DFT results

Si solute occupying a host-atom site in the Σ5 (310)/[001] symmetric tilt GB of fcc Cu, uniaxial tensile strain along the GB normal at 0 K with fixed transverse dimensions, one silicon atom per 0.20 nm² of GB, bicrystal of 40 sites, 3.6 Å wide at its narrowest, 12 Å between GBs, strain measured from the undoped bicrystal's length
functional: r²SCAN
distance between the Cu–Cu neighbours stretched most by the load at 0% strain: 2.91 Å
radius of the largest cavity at a strain of 0%, from its centre to the nearest nucleus: 2.0 Å